Computed values

compound & symmetry & method & CBM effective mass [mₑ] \\
\hline
monoclinic Cl4 K1 Sb1 & No. 15 & r2SCAN+rVV10 & 1.80 \\
monoclinic Cl5 Cu1 Pu1 Rb1 & No. 15 & r2SCAN+rVV10 & 15.00 \\
BaNiUSe3 & Cmcm & r2SCAN+rVV10 & 4.00 \\
orthorhombic As3 Ca3 In1 & No. 62 & r2SCAN+rVV10 & 0.33 \\
monoclinic O12 Rb2 W3 Zr1 & No. 5 & r²SCAN & 3.40 \\
orthorhombic Ba5 Ge2 Te2 & No. 64 & r2SCAN+rVV10 & 0.87 \\
CmZnPO & R-3m & r²SCAN & 0.64 \\
monoclinic Cu1 S4 Sr1 Ta1 & No. 11 & r2SCAN+rVV10 & 2.00 \\
CsMnGe2Br8 & P-1 & r2SCAN+U+rVV10 & 2.10 \\
trigonal Dy1 K1 O8 Se2 & No. 147 & r²SCAN & 0.61 \\
tetragonal F5 Fr4 K1 & No. 87 & r²SCAN & 0.37 \\
AcAgS2 & P-421m & r2SCAN+rVV10 & 0.33 \\